DFT results

r2SCAN meta-GGA gives Zr₂Pd₂Cu₂InAl in P-4m2 an absorption of a small sphere in water (400 to 700 nm) of 15 μm²/μm³ and an absorption of a small sphere in water (700 to 1350 nm) of 5.6 μm²/μm³.
r2SCAN meta-GGA gives Sc₆Sb₂AsSe₃ in C2/m an absorption of a small sphere in water (400 to 700 nm) of 14 μm²/μm³ and an absorption of a small sphere in water (700 to 1350 nm) of 13 μm²/μm³.
r2SCAN meta-GGA gives VFeIrAl in F-43m an absorption of a small sphere in water (400 to 700 nm) of 10 μm²/μm³ and an absorption of a small sphere in water (700 to 1350 nm) of 3.8 μm²/μm³.
r2SCAN meta-GGA predicts that Eu₃Ga₄Ge₆ in C2/m has an absorption of a small sphere in water (400 to 700 nm) of 7.9 μm²/μm³ and an absorption of a small sphere in water (700 to 1350 nm) of 3.5 μm²/μm³.
r2SCAN meta-GGA predicts that Ti₅Nb₂Mo₄ in P-1 has an absorption of a small sphere in water (400 to 700 nm) of 13 μm²/μm³ and an absorption of a small sphere in water (700 to 1350 nm) of 3.7 μm²/μm³.
r2SCAN meta-GGA predicts that Ca₄Ir₇As₆ in Im-3m has an absorption of a small sphere in water (400 to 700 nm) of 12 μm²/μm³ and an absorption of a small sphere in water (700 to 1350 nm) of 4.5 μm²/μm³.
r2SCAN meta-GGA gives La₃Mg₃TlIn₂ in P-62m an absorption of a small sphere in water (400 to 700 nm) of 17 μm²/μm³ and an absorption of a small sphere in water (700 to 1350 nm) of 3.4 μm²/μm³.
r2SCAN meta-GGA gives BaNi2Si in Pmmn an absorption of a small sphere in water (400 to 700 nm) of 22 μm²/μm³ and an absorption of a small sphere in water (700 to 1350 nm) of 5.0 μm²/μm³.
r2SCAN meta-GGA gives YCo₂Cu in R3m an absorption of a small sphere in water (400 to 700 nm) of 14 μm²/μm³ and an absorption of a small sphere in water (700 to 1350 nm) of 5.0 μm²/μm³.
r2SCAN meta-GGA gives Pd2InGa2 in P-3m1 an absorption of a small sphere in water (400 to 700 nm) of 14 μm²/μm³ and an absorption of a small sphere in water (700 to 1350 nm) of 6.7 μm²/μm³.
r2SCAN meta-GGA predicts that Ti₃NbC₄ in Cmmm has an absorption of a small sphere in water (400 to 700 nm) of 8.6 μm²/μm³ and an absorption of a small sphere in water (700 to 1350 nm) of 8.4 μm²/μm³.
r2SCAN meta-GGA gives Sc2RuGeSi in C2/m an absorption of a small sphere in water (400 to 700 nm) of 13 μm²/μm³ and an absorption of a small sphere in water (700 to 1350 nm) of 5.4 μm²/μm³.